Pt4Ni4Co5 (I4/m) by DFT (r2SCAN) -> ΔEf -0.08 eV/atom
GaCo2Nb2 (P4/mbm) by DFT (r2SCAN) -> PDOS(EF) of niobium 4d orbitals per eV per atom of Nb 0.48, PDOS(EF) of cobalt 3d orbitals per eV per atom of Co 0.36, PDOS(EF) of gallium 4s orbitals per eV per atom of Ga 0.020, PDOS(EF) of gallium 4p orbitals per eV per atom of Ga 0.21
TiV5Mn4 (P4/mmm) by DFT (r2SCAN) -> Fermi-level density of states 0.63 per eV per atom
Rb3VP2O8 (P-3m1) by r²SCAN+U -> volume per atom 14.6 Å³ per atom
Ba5Al5Bi (P-6m2) by DFT (r2SCAN) -> K0 31 GPa
Pt3Fe2Nb (P4/mmm) by DFT (r2SCAN) -> max. atomic-sphere spin moment ms 3.32 μB
Rh3La7 (P63mc) by DFT (r2SCAN) -> unscreened Drude plasma frequency ħω_p 1.95 eV, smallest principal value of unscreened ħω_p 1.83 eV, energy of the lowest-lying plasmon 10.34 eV, negative of the ratio of the real to the imaginary part of the permittivity at 633 nm 0.34, total solar absorptance of an opaque surface 38 %, fraction of daylight transmitted by a 10-nm-thick film 25 %
HfCaTlF7 (Cmcm) by r²SCAN + spin-orbit coupling -> band gap Eg including spin-orbit coupling (r2SCAN) 5.60 eV
WLa2O6 (P21/c) by DFT (r2SCAN) -> electric field gradient (EFG) Vzz at lanthanum nuclei -13.2 ×10²¹ V/m², EFG asymmetry parameter η at the La site 0.61, magnitude of the La quadrupole coupling constant 65.8 MHz, highest NQR transition frequency for La 13.6 MHz, electric field gradient (EFG) Vzz at tungsten nuclei -6.85 ×10²¹ V/m², EFG asymmetry parameter η at the W site 0.15
Sc4MgRh5 (P4/mmm) by DFT (r2SCAN) -> single-crystal elastic constant C11 247 GPa, single-crystal elastic constant C12 95.4 GPa, single-crystal elastic constant C13 91.9 GPa, single-crystal elastic constant C33 246 GPa, single-crystal elastic constant C44 59.6 GPa, single-crystal elastic constant C66 63.5 GPa
BaSbBr (P21/m) by r²SCAN+rVV10 -> volume per atom 33.8 Å³ per atom
CoMnP2 (Pmn21) by DFT (r2SCAN) -> magnetic moment 0.00 μ_B/atom